Simulation summary

Cu$_{2}$ScPS$_{2}$ in #139, (100) facet, 7.3 Å film
functional: DFT (PBE)
density of states within about 0.2 eV of the Fermi energy: 0.747 states/eV per atom

AgW$_{3}$ in #65, (010) facet, 8.8 Å film
functional: r2SCAN+rVV10
density of states within about 0.2 eV of the Fermi energy: 0.779 states/eV per atom

VScNO in #160, (11-20) facet, 9.0 Å film
functional: DFT (PBE)
remark: doubtful
density of states within about 0.2 eV of the Fermi energy: 0.615 states/eV per atom

tungsten, thin (110)-oriented layer, about 11 Å thick, with Fe for the outermost W
functional: DFT (PBE)
density of states within about 0.2 eV of the Fermi energy: 0.870 states/eV per atom
DOS spin polarization near E$_{F}$: -8.99 %
maximum atom-resolved spin moment: 2.514 μB

gold, (111) facet, 9.4 Å film
functional: PW91
density of states within about 0.2 eV of the Fermi energy: 0.304 states/eV per atom

ZnPtCa$_{2}$ in #38, (010) facet, 8.5 Å film
functional: BLYP
density of states within about 0.2 eV of the Fermi energy: 0.521 states/eV per atom

NiW$_{3}$ in #221, (111) facet, 4.5 Å film
functional: optB88-vdW
density of states within about 0.2 eV of the Fermi energy: 1.119 states/eV per atom

Hf$_{3}$Ge$_{2}$ in #127, (100) facet, 10.6 Å film
functional: r2SCAN meta-GGA
density of states within about 0.2 eV of the Fermi energy: 0.736 states/eV per atom

Ni2GeSi in Pmn21
functional: DFT (PBE)
density of states within about 0.2 eV of the Fermi energy: 0.277 states/eV per atom
Hill shear modulus: 70.43 GPa
aggregate Young's modulus Y (VRH): 182.4 GPa

Al$_{2}$MgSi$_{2}$ in #164, (11-20) facet, 8.1 Å film
functional: DFT-LDA
density of states within about 0.2 eV of the Fermi energy: 0.132 states/eV per atom

SnP in I4mm, (110) surface, 5.4 Å film
functional: DFT (PBEsol)
remark: doubtful
density of states within about 0.2 eV of the Fermi energy: 0.408 states/eV per atom

ZrN in P63/mmc, (10-10) surface, 5.5 Å film
functional: DFT (PBE)
density of states within about 0.2 eV of the Fermi energy: 0.412 states/eV per atom

ordered Ta$_{0.5}$Nb$_{0.5}$N in #187
functional: DFT (PBEsol)
density of states within about 0.2 eV of the Fermi energy: 0.073 states/eV per atom

TlAs, thin (110)-oriented layer, about 9 Å thick, with Bi for the outermost As
functional: r2SCAN+D3(BJ)
density of states within about 0.2 eV of the Fermi energy: 0.155 states/eV per atom

NiCo$_{2}$Fe in #123
functional: DFT-LDA
density of states within about 0.2 eV of the Fermi energy: 1.206 states/eV per atom
⟨v$_{F}$⟩: 2.745 10⁵ m/s
DOS spin polarization near E$_{F}$: -55.61 %
maximum atom-resolved spin moment: 2.330 μB

bcc Fe in Im-3m, (001) surface, 4.2 Å film
functional: r2SCAN+rVV10
density of states within about 0.2 eV of the Fermi energy: 0.981 states/eV per atom
DOS spin polarization near E$_{F}$: -63.59 %
maximum atom-resolved spin moment: 3.149 μB

PtPdSTe in #160, freestanding sheet, 2 layers
functional: DFT-LDA
density of states within about 0.2 eV of the Fermi energy: 0.544 states/eV per atom

BiInCuZr in #129, (100) facet, 6.3 Å film
functional: optB88-vdW
density of states within about 0.2 eV of the Fermi energy: 0.630 states/eV per atom

Zr$_{2}$HfCN$_{2}$ in #164, (10-10) facet, 11.2 Å film
functional: DFT (PBE)
density of states within about 0.2 eV of the Fermi energy: 0.316 states/eV per atom

ruthenium metal, thin (0001)-oriented layer, about 9 Å thick, with Pt for the outermost Ru
functional: DFT-LDA
density of states within about 0.2 eV of the Fermi energy: 0.983 states/eV per atom

NiZrGe$_{2}$ in #31, (100) facet, 3.9 Å film
functional: DFT (PBEsol)
remark: doubtful
density of states within about 0.2 eV of the Fermi energy: 0.460 states/eV per atom

Pt$_{2}$LaGeSi in #129
functional: DFT (PBE)
density of states within about 0.2 eV of the Fermi energy: 0.549 states/eV per atom

CuSnO2 in P4mm, sheet, 2 layers
functional: LDA+U
remark: doubtful
density of states within about 0.2 eV of the Fermi energy: 0.391 states/eV per atom

Sr2CuO4 in I4/mmm, (001) surface, 12.2 Å film
functional: DFT (PBEsol)
density of states within about 0.2 eV of the Fermi energy: 0.598 states/eV per atom